First-principles data

clean Si(001)-2×1 capped by two atomic layers of Ge, neutral Pb atom on Si's site, 2.36 nm² cell
functional: r²SCAN+rVV10
remark: this method missed its lab check; includes a rearrangement of the surface
energy change on moving the atom from the ninth to the third layer, beneath a dimer row: -0.48 eV

clean C(001)-2×1 (diamond), neutral N atom on C's site, 1.01 nm² cell
functional: RPBE//r²SCAN+rVV10
remark: r2SCAN+rVV10 missed its lab check; a carrier lies partly on the slab's underside; a structure isn't fully relaxed; includes a rearrangement of the surface; its electronic state is in doubt; the reference's carrier lies at the surface, so it depends on that one's depth
energy change on moving the atom from the ninth to the third layer, beneath a dimer row: -1.86 eV